Calculated properties

Br⁺ elimination from InClBr⁺ in vacuum to yield InCl
functional: ωB97M-V//ωB97X-D3(BJ)
remark: not checked against measurements
energy of dissociation at 0 K: 5.10 eV

gas-phase dissociation Se(SiMe3)Cl⁻ → Se(SiMe3) + Cl⁻
functional: ωB97M-V//ωB97X-D3(BJ)
remark: not checked against measurements
energy of dissociation at 0 K: 0.80 eV

the gas-phase dissociation P(SH)⁺ → P⁺ + SH
functional: ωB97M-V//ωB97X-D3(BJ)
remark: not checked against measurements
energy of dissociation at 0 K: 4.88 eV

Br⁺ elimination from MoBr2(CO)4⁺ in vacuum to yield MoBr(CO)4
functional: ωB97M-V//ωB97X-D3(BJ)
remark: not checked against measurements
energy of dissociation at 0 K: 6.38 eV

gas-phase dissociation (SiH2O)3⁺ → H5O3Si3 (SMILES O1[SiH]O[SiH2]O[SiH2]1) + H⁺, parent molecule: cyclotrisiloxane
functional: ωB97M-V//ωB97X-D3(BJ)
remark: not checked against measurements
energy of dissociation at 0 K: 7.03 eV

the gas-phase dissociation TiCl(NMe2)2⁺ → TiCl(NMe2)⁺ + NMe2
functional: ωB97M-V//ωB97X-D3(BJ)
remark: not checked against measurements
energy of dissociation at 0 K: 3.49 eV

gas-phase fragmentation of the Ge(SH)3⁻ anion to Ge(SH)2⁻ and neutral SH
functional: ωB97M-V//ωB97X-D3(BJ)
remark: not checked against measurements
energy of dissociation at 0 K: 3.26 eV

I loss from ZnClI⁺ to give ZnCl⁺ in the gas phase
functional: ωB97M-V//ωB97X-D3(BJ)
remark: not checked against measurements
energy of dissociation at 0 K: 2.16 eV

gas-phase dissociation phenol⁺ → OPh + H⁺
functional: ωB97M-V//ωB97X-D3(BJ)
remark: not checked against measurements
energy of dissociation at 0 K: 8.80 eV

unimolecular decomposition NiOF⁻ → O⁻ + NiF in vacuum
functional: ωB97M-V//ωB97X-D3(BJ)
remark: not checked against measurements; unsure, as CCSD(T) disagrees
energy of dissociation at 0 K: 5.36 eV

gas-phase fragmentation of the RuCl2Br2⁻ anion to RuClBr2⁻ and atomic chlorine
functional: ωB97M-V//ωB97X-D3(BJ)
remark: not checked against measurements
energy of dissociation at 0 K: 2.66 eV

gas-phase fragmentation of the IrI2⁻ anion to IrI⁻ and atomic iodine
functional: ωB97M-V//ωB97X-D3(BJ)
remark: not checked against measurements; includes a large, rough spin-orbit shift; a ground state's spin is unsure
energy of dissociation at 0 K: 4.11 eV

unimolecular decomposition TeOF⁻ → O⁻ + TeF in vacuum
functional: ωB97M-V//ωB97X-D3(BJ)
remark: not checked against measurements
energy of dissociation at 0 K: 4.27 eV

gas-phase dissociation Pt(MeCp)Me⁺ → PtMe⁺ + MeCp
functional: ωB97M-V//ωB97X-D3(BJ)
remark: not checked against measurements; spin-contaminated; lacks the spin-orbit correction
energy of dissociation at 0 K: 4.35 eV

gas-phase dissociation MeSH⁺ → CH2SH⁺ + H, parent molecule: methanethiol
functional: ωB97M-V//ωB97X-D3(BJ)
remark: not checked against measurements
energy of dissociation at 0 K: 2.18 eV

the gas-phase dissociation SiF(NMe2)⁺ → Si(NMe2)⁺ + F
functional: ωB97M-V//ωB97X-D3(BJ)
remark: not checked against measurements
energy of dissociation at 0 K: 3.68 eV

gas-phase dissociation NiCl2(NCMe)⁻ (in loosely held pieces) → NiCl2⁻ + MeCN, NCMe: acetonitrile
functional: ωB97M-V//ωB97X-D3(BJ)
remark: not checked against measurements
energy of dissociation at 0 K: 0.46 eV

formation of the NCO⁻ fragment ion from gas-phase NbF4(NCO)⁻ by neutral loss of NbF4
functional: ωB97M-V//ωB97X-D3(BJ)
remark: not checked against measurements
energy of dissociation at 0 K: 2.70 eV

the gas-phase dissociation SnF2I⁺ → SnFI + F⁺
functional: ωB97M-V//ωB97X-D3(BJ)
remark: not checked against measurements
energy of dissociation at 0 K: 11.44 eV

the gas-phase dissociation Hf(OMe)4(AsH3)⁺ (rearranged) → Hf(OMe)3(AsH3)⁺ + OCH3
functional: ωB97M-V//ωB97X-D3(BJ)
remark: not checked against measurements
energy of dissociation at 0 K: 2.31 eV

gas-phase dissociation NMe2Pr⁺ → nPr + NMe2⁺, parent molecule: N,N-dimethylpropylamine
functional: ωB97M-V//ωB97X-D3(BJ)
remark: not checked against measurements; a ground state's spin is unsure; the ion is taken intact, though it has a lower isomer
energy of dissociation at 0 K: 4.55 eV

gas-phase dissociation Ga(OMe)⁺ → Ga + OCH3⁺ (rearranged)
functional: ωB97M-V//ωB97X-D3(BJ)
remark: not checked against measurements
energy of dissociation at 0 K: 2.28 eV

the gas-phase dissociation TaH2F3⁻ → TaH2F2⁻ + F
functional: ωB97M-V//ωB97X-D3(BJ)
remark: not checked against measurements; a ground state's spin is unsure
energy of dissociation at 0 K: 6.39 eV

O loss from PtOCl⁺ to give PtCl⁺ in the gas phase
functional: ωB97M-V//ωB97X-D3(BJ)
remark: not checked against measurements; unsure, as CCSD(T) disagrees
energy of dissociation at 0 K: 2.64 eV